Computed values

Crystal; Case; Functional; Remark; Result
interstitial H in amorphous In-Ga-Zn oxide (In:Ga:Zn = 5:1:6); charge -1, with H bonded to Zn at 1.66 Å, In at 2.03 Å, and 2.59 Å from the nearest O; r2SCAN meta-GGA; "a learned potential made the glass; this method's wavenumbers just missed their lab check"; "highest harmonic wavenumber of H 1539 cm-1; Bader charge of H -0.48 e"
a-In–Ga–Zn–O with cation ratio In:Ga:Zn = 2:3:1; "O atom (neighbours Ga at 1.83 Å (which has 4 O), Ga at 1.96 Å (4 O), Ga at 2.00 Å (5 O); 2.84 Å from the defect) at an O vacancy (charge +1; the missing O was bonded to 1 In and 2 Ga; nearest metals Ga at 1.9 Å, In at 2.6 Å, Ga at 2.8 Å, In at 3.2 Å and Ga at 3.5 Å)"; r2SCAN meta-GGA; "not checked against measurements; a learned potential made the glass; it may ionize in a larger cell; this form is never the stable one in HSE06"; "isotropic ¹⁷O hyperfine coupling -82.0 MHz; principal ¹⁷O hyperfine value (smallest in size) -75.0 MHz; principal ¹⁷O hyperfine value (middle in size) -75.0 MHz; principal ¹⁷O hyperfine value (largest in size) -96.0 MHz"
O(2×1)/Mo(110) with threefold-hollow adsorption at θ_O = 0.5; "N atom (in C6H16NSi; bonded to 2 C and Si) of reacted SiH3(NiPr2) (split into C6H16NSi (on O) and H (on Mo)), coverage = 0.89/nm2"; r2SCAN ΔSCF on r2SCAN+rVV10 geometries; "not checked against measurements; other products may be lower"; initial-state part of the N 1s shift (relative to N bonded to 2 C and Si in gaseous SiH3(NiPr2), after adding the adsorbate-free surface's work function) 1.31 eV
the aqueous cleavage of the Si-O bond of Si(OH)F2-OSi(OH)3 (a cluster model of SiO2) by HF; 3 further explicit waters, etchant at 1 mol/L, associative path; ωB97M-V/SMD//B3LYP-D4; this method missed its lab check; "gas-phase electronic part of the Gibbs energy barrier at 25 °C -29.7 kJ/mol; continuum solvation part of the Gibbs energy barrier at 25 °C -4.3 kJ/mol; zero-point part of the Gibbs energy barrier at 25 °C 9.6 kJ/mol; thermal enthalpy part of the Gibbs energy barrier at 25 °C -3.7 kJ/mol; entropic (-TΔS) part of the Gibbs energy barrier at 25 °C 60.5 kJ/mol"
the intermediate in the aqueous cleavage of the Si-C bond of Si(OH)3-CH2Cl (a cluster model of a low-k film, as made or after a plasma) by HF2⁻; "3 further explicit waters, etchant at 1 mol/L, associative path; at this point: adduct"; ωB97M-V/SMD//B3LYP-D4; -; "Si-C Wiberg bond order (bond to the leaving group) 0.71; intrinsic atomic orbital charge on the central Si 1.83 e; intrinsic atomic orbital charge on the leaving C -0.69 e; Si-F Wiberg bond order (new bond) 0.47"
N adatom on Al/Co-terminated CoAl(110); -; rev-vdW-DF2; -; "net Bader charge on the adsorbate -1.69 e; work function change on adsorption (one adsorbate per 0.91 nm²) -0.04 eV; highest harmonic wavenumber of the adsorbate 768 cm-1"
wurtzite Al0.75Sc0.25N with Y on 8.33% of the cation sites; stress-free, one quasi-random Al32Sc12Y4N48 cell; DFT-LDA; the same calculation in r2SCAN+rVV10 missed its lab check; electromechanical coupling kt² 21.4 %
isolated neutral Zr–Ag atom pair; unrestricted formalism, lowest electronic state obtained; scalar-relativistic r2SCAN; -; "expectation value of S² (0.3 Å apart) 0.77; expectation value of S² (0.35 Å apart) 3.76; expectation value of S² (0.4 Å apart) 3.75; expectation value of S² (0.45 Å apart) 1.08; expectation value of S² (0.5 Å apart) 3.77; expectation value of S² (0.6 Å apart) 8.75"